{"formula": "TaRe2", "sg": "I4/mmm", "xc": "DFT-PBEsol", "ΔEf [eV atom⁻¹]": -0.1}
{"formula": "orthorhombic Ti₄VZr₃Si₈", "sg": "Pmm2, #25", "xc": "DFT-PBEsol", "remark": "doubtful: it includes the strain energy of another functional's geometry", "ΔEf [eV atom⁻¹]": -0.5}